We ran hybrid DFT (HSE06) on Pca2₁ HfO$_2$ with 6.25% La on cation sites and 3.12% F on anion sites (at zero stress, single quasirandom Hf$_{30}$La$_2$O$_{62}$F$_2$ supercell without domain walls, tensor axes: 1 long axis, 3 along P (P = 0 in fluorite)) (remark: not checked against measurements) and found that its elastic tensor component C$_{11}$ is 324 GPa, its elastic tensor component C$_{22}$ is 395 GPa, its elastic tensor component C$_{33}$ is 392 GPa, its elastic tensor component C$_{23}$ is 133 GPa, its elastic tensor component C$_{13}$ is 97 GPa and its elastic tensor component C$_{12}$ is 131 GPa.
We ran r2SCAN+rVV10 on ZrO$_2$:Ga (Pca2₁, 12.5% cation-site substitution, 3.12% of O sites vacant for charge balance) (ε$_{biax}$ = +2%, (111) film, one Zr$_{28}$Ga$_4$O$_{62}$ SQS, monodomain, axes: 1 long, 3 along P (P = 0 in fluorite)) (remark: not checked against measurements; the polar phase is strongly distorted) and found that its elastic tensor component C$_{11}$ is 256 GPa, its elastic tensor component C$_{22}$ is 349 GPa, its elastic tensor component C$_{33}$ is 354 GPa, its elastic tensor component C$_{23}$ is 121 GPa, its elastic tensor component C$_{13}$ is 72 GPa and its elastic tensor component C$_{12}$ is 99 GPa.
We ran DFT (LDA) on polar orthorhombic (Pca21) Hf0.5Zr0.5O2 with Al on 6.25% of the cation sites, compensating vacancies on 1.56% of the O sites and uncompensated vacancies on 3.12% of the O sites (stress-free, one quasi-random Hf15Zr15Al2O61 cell, single domain, axis 1 the long one and 3 along the polarization as counted from fluorite) (remark: not checked against measurements) and found that its elastic tensor component C$_{11}$ is 383 GPa, its elastic tensor component C$_{22}$ is 386 GPa, its elastic tensor component C$_{33}$ is 372 GPa, its elastic tensor component C$_{23}$ is 135 GPa, its elastic tensor component C$_{13}$ is 127 GPa and its elastic tensor component C$_{12}$ is 157 GPa.
We ran DFT-PBEsol on lutetium-doped wurtzite GaN (50% of cation sites) (no applied stress, one SQS realization with cell contents Ga$_{24}$Lu$_{24}$N$_{48}$, uniformly poled (one domain)) (remark: not checked against measurements) and found that its elastic tensor component C$_{11}$ is 222 GPa, its elastic tensor component C$_{12}$ is 130 GPa, its elastic tensor component C$_{13}$ is 118 GPa, its elastic tensor component C$_{33}$ is 156 GPa and its elastic tensor component C$_{44}$ is 69 GPa.
When polar orthorhombic (Pca21) ZrO$_2$ with Si on 6.25% of the cation sites (ε$_{biax}$ = -3%, (001) film, one Zr$_{30}$Si$_2$O$_{64}$ SQS, monodomain, axes: 1 long, 3 along P (P = 0 in fluorite)) is calculated with DFT-PBEsol (remark: not checked against measurements), the elastic tensor component C$_{11}$ is 426 GPa, the elastic tensor component C$_{22}$ is 351 GPa, the elastic tensor component C$_{33}$ is 343 GPa, the elastic tensor component C$_{23}$ is 153 GPa, the elastic tensor component C$_{13}$ is 134 GPa and the elastic tensor component C$_{12}$ is 199 GPa.
We ran DFT (LDA) on Pca2₁ HfO$_2$ with 12.5% Y on cation sites and 6.25% F on anion sites (at zero stress, single quasirandom Hf$_{28}$Y$_4$O$_{60}$F$_4$ supercell without domain walls, tensor axes: 1 long axis, 3 along P (P = 0 in fluorite)) (remark: not checked against measurements) and found that its elastic tensor component C$_{11}$ is 406 GPa, its elastic tensor component C$_{22}$ is 391 GPa, its elastic tensor component C$_{33}$ is 385 GPa, its elastic tensor component C$_{23}$ is 140 GPa, its elastic tensor component C$_{13}$ is 136 GPa and its elastic tensor component C$_{12}$ is 165 GPa.
We ran DFT-PBEsol on Y–Gd co-doped polar o-phase Hf$_{0.5}$Zr$_{0.5}$O$_2$ (Pca2_1) with Y on 3.12% and Gd on 3.12% of cation sites, compensated by vacancies on 1.56% of O sites (at zero stress, single quasirandom Hf$_{15}$Zr$_{15}$YGdO$_{63}$ supercell without domain walls, tensor axes: 1 long axis, 3 along P (P = 0 in fluorite)) (remark: not checked against measurements) and found that its elastic tensor component C$_{11}$ is 359 GPa, its elastic tensor component C$_{22}$ is 368 GPa, its elastic tensor component C$_{33}$ is 363 GPa, its elastic tensor component C$_{23}$ is 124 GPa, its elastic tensor component C$_{13}$ is 115 GPa and its elastic tensor component C$_{12}$ is 145 GPa.
When boron-doped wurtzite GaN (12.5% of cation sites) (no applied stress, one SQS realization with cell contents Ga$_{42}$B$_6$N$_{48}$, uniformly poled (one domain)) is calculated with DFT-PBEsol (remark: not checked against measurements), the elastic tensor component C$_{11}$ is 372 GPa, the elastic tensor component C$_{12}$ is 134 GPa, the elastic tensor component C$_{13}$ is 101 GPa, the elastic tensor component C$_{33}$ is 402 GPa and the elastic tensor component C$_{44}$ is 101 GPa.
When polar orthorhombic (Pca21) ZrO$_2$ with Ge on 6.25% of the cation sites (ε$_{biax}$ = +1%, (001) film, one Zr$_{30}$Ge$_2$O$_{64}$ SQS, monodomain, axes: 1 long, 3 along P (P = 0 in fluorite)) is calculated with DFT (r2SCAN) (remark: not checked against measurements), the elastic tensor component C$_{11}$ is 229 GPa, the elastic tensor component C$_{22}$ is 358 GPa, the elastic tensor component C$_{33}$ is 361 GPa, the elastic tensor component C$_{23}$ is 125 GPa, the elastic tensor component C$_{13}$ is 68 GPa and the elastic tensor component C$_{12}$ is 84 GPa.
When polar orthorhombic (Pca21) Hf0.5Zr0.5O2 ((011) film at -2% biaxial strain, one quasi-random Hf16Zr16O64 cell, single domain, axis 1 the long one and 3 along the polarization as counted from fluorite) is calculated with r2SCAN+rVV10 (remark: not checked against measurements), the elastic tensor component C$_{11}$ is 452 GPa, the elastic tensor component C$_{22}$ is 436 GPa, the elastic tensor component C$_{33}$ is 406 GPa, the elastic tensor component C$_{23}$ is 146 GPa, the elastic tensor component C$_{13}$ is 142 GPa and the elastic tensor component C$_{12}$ is 186 GPa.
When wurtzite GaN co-doped with Mg (4.17% of cation sites) and Ta (2.08% of cation sites) (no applied stress, one SQS realization with cell contents Ga$_{45}$Mg$_2$TaN$_{48}$, uniformly poled (one domain)) is calculated with hybrid DFT (HSE06) (remark: not checked against measurements), the elastic tensor component C$_{11}$ is 352 GPa, the elastic tensor component C$_{12}$ is 132 GPa, the elastic tensor component C$_{13}$ is 98 GPa, the elastic tensor component C$_{33}$ is 375 GPa and the elastic tensor component C$_{44}$ is 96 GPa.
When polar orthorhombic (Pca21) HfO2 with Si on 6.25% of the cation sites and uncompensated vacancies on 1.56% of the O sites (stress-free, one quasi-random Hf30Si2O63 cell, single domain, axis 1 the long one and 3 along the polarization as counted from fluorite) is calculated with DFT (LDA) (remark: not checked against measurements), the elastic tensor component C$_{11}$ is 370 GPa, the elastic tensor component C$_{22}$ is 400 GPa, the elastic tensor component C$_{33}$ is 388 GPa, the elastic tensor component C$_{23}$ is 147 GPa, the elastic tensor component C$_{13}$ is 124 GPa and the elastic tensor component C$_{12}$ is 153 GPa.
We ran DFT-PBEsol on wurtzite AlN with Lu on 33.3% of the cation sites ((0001) film at +3% biaxial strain, one quasi-random Al32Lu16N48 cell, single domain) (remark: not checked against measurements) and found that its elastic tensor component C$_{11}$ is 246 GPa, its elastic tensor component C$_{12}$ is 118 GPa, its elastic tensor component C$_{13}$ is 119 GPa, its elastic tensor component C$_{33}$ is 162 GPa and its elastic tensor component C$_{44}$ is 103 GPa.
When gadolinium-doped wurtzite GaN (33.3% of cation sites) ((0001) film, 0% epitaxial strain, one Ga$_{32}$Gd$_{16}$N$_{48}$ SQS supercell, single-domain state) is calculated with r2SCAN+rVV10 (remark: not checked against measurements), the elastic tensor component C$_{11}$ is 224 GPa, the elastic tensor component C$_{12}$ is 123 GPa, the elastic tensor component C$_{13}$ is 117 GPa, the elastic tensor component C$_{33}$ is 224 GPa and the elastic tensor component C$_{44}$ is 56 GPa.
We ran DFT (LDA) on polar orthorhombic (Pca21) HfO2 with B on 6.25% of the cation sites and compensating vacancies on 1.56% of the O sites (stress-free, one quasi-random Hf30B2O63 cell, single domain, axis 1 the long one and 3 along the polarization as counted from fluorite) (remark: not checked against measurements) and found that its elastic tensor component C$_{11}$ is 378 GPa, its elastic tensor component C$_{22}$ is 380 GPa, its elastic tensor component C$_{33}$ is 388 GPa, its elastic tensor component C$_{23}$ is 134 GPa, its elastic tensor component C$_{13}$ is 131 GPa and its elastic tensor component C$_{12}$ is 147 GPa.
We ran DFT (r2SCAN) on Hf$_{0.5}$Zr$_{0.5}$O$_2$:Gd (Pca2₁, 12.5% cation-site substitution, 3.12% of O sites vacant for charge balance) (ε$_{biax}$ = 0%, (001) film, one Hf$_{14}$Zr$_{14}$Gd$_4$O$_{62}$ SQS, monodomain, axes: 1 long, 3 along P (P = 0 in fluorite)) (remark: not checked against measurements) and found that its elastic tensor component C$_{11}$ is 318 GPa, its elastic tensor component C$_{22}$ is 369 GPa, its elastic tensor component C$_{33}$ is 375 GPa, its elastic tensor component C$_{23}$ is 129 GPa, its elastic tensor component C$_{13}$ is 108 GPa and its elastic tensor component C$_{12}$ is 135 GPa.